Computed values

4H-SiC in P63mc, vanadium (V, which isn't a vacancy) on Si's site next to interstitial H, in its lowest form at each charge | DFT-HSE06 (remark: not checked against measurements) | lowest principal value of the elastic dipole (positive if it expands the crystal) (charge +1, Fermi level at the valence band top): 4.0 eV | middle principal value of the elastic dipole (positive if it expands the crystal) (charge +1, Fermi level at the valence band top): 13.2 eV | highest principal value of the elastic dipole (positive if it expands the crystal) (charge +1, Fermi level at the valence band top): 13.9 eV